Calculations on arsenic vacancy near the HfO2/GaAs(110) interface (0.9 Å deep in GaAs, measured from interface 1 (upper (110) face of GaAs against HfO2), 3 Ga + 1 Hf neighbours) with HISS (remark: one site in one model; shallow levels aren't counted; includes a wider rearrangement of the stack; the defect moves or rebonds away from this site) yield an energetically favoured charge state with E_F at the top of the GaAs valence band of 1 e and a stable charge state at the CBM of GaAs of -3 e.

With TASK, we obtain for a Ga dangling bond (backed by two As and one O) with Si in place of the Ga near the interface of Al2O3 on Ga-terminated GaAs(001) (0.5 Å into GaAs from its cation-terminated (001) underside, which forms interface 2 with Al2O3) (remark: one site in one model; shallow levels aren't counted) an energetically favoured charge state with E_F at the top of the GaAs valence band of 1 e and a stable charge state at the CBM of GaAs of 0.00 e.